First-principles data

iron(III) sulfide (Fe2S3) in #148 was studied in MACE-MPA-0 (machine-learned potential), where its enthalpy of formation equals -0.37 eV/atom.
Within HSE06 hybrid DFT, lead mercury sulfide (Pb3Hg2S5) in #139 is found to have an enthalpy of formation of -0.34 eV/atom.
Within SevenNet-l3i5 (machine-learned potential), calcium tellurate (CaTeO4) in #88 is found to have an enthalpy of formation of -1.73 eV/atom.
Within r2SCAN meta-GGA, Pb2Ti3O8 in C2/m is found to have an enthalpy of formation of -2.75 eV/atom.
Within r2SCAN meta-GGA, ordered PbSi0.25Ge0.75 in #25 is found to have an enthalpy of formation of 0.23 eV/atom.
P9Se4S2 in #2 was studied in r2SCAN meta-GGA, where its enthalpy of formation equals 0.05 eV/atom.
Within MACE-MPA-0 (machine-learned potential), MnHgSSe in #156 (remark: not the ground state) is found to have an enthalpy of formation of -0.31 eV/atom.
Within DFT-LDA, tungsten molybdenum germanide (W4MoGe3) in #140 (remark: doubtful: it includes the strain energy of another functional's geometry) is found to have an enthalpy of formation of 0.07 eV/atom.
Within PET-OMAD-S (machine-learned potential), sodium niobium sulfide (Na3Nb2S11) in #15 is found to have an enthalpy of formation of -0.77 eV/atom.
carbon dioxide (CO2) in #136 (P42/mnm symmetry prior to optimization) was studied in r2SCAN+D4, where its enthalpy of formation equals -1.40 eV/atom.
Sc3BiTe2 in Immm was studied in DFT (PBEsol), where its enthalpy of formation equals -1.03 eV/atom.
Within PET-OMat-S (machine-learned potential), indium copper lead sulfide (InCuPbS3) in #63 is found to have an enthalpy of formation of -0.41 eV/atom.
MoTeSe in Pmn21 was studied in PET-OMat-S (machine-learned potential), where its enthalpy of formation equals -0.19 eV/atom.
Within DFT (PBEsol), sodium molybdenum thallium fluoride (NaMoTl2F6) in #225 is found to have an enthalpy of formation of -2.14 eV/atom.
FeCo3Cd4 in P4/mmm was studied in OFR2 (remark: doubtful: it includes the strain energy of another functional's geometry), where its enthalpy of formation equals 0.38 eV/atom.
Within r2SCAN meta-GGA, lithium hafnium sulfide (Li4HfS4) in #121 is found to have an enthalpy of formation of -1.54 eV/atom.